Simulation summary

Q: What does rev-vdW-DF2 give for Ru(tmm) adsorbed on Al/Ru-terminated RuAl(110) (tmm: trimethylenemethane)?
A: The shortest Ru(adsorbate)–Ru(surface) bond length is 2.32 Å, the minimum adsorbate–surface Ru–Al distance is 2.47 Å, the minimum adsorbate–surface C–Ru distance is 2.18 Å, the minimum adsorbate–surface H–Ru distance is 1.95 Å, the Ru–C bond length in the adsorbate is 2.06 Å and the longest C–C bond in the adsorbed species is 1.51 Å.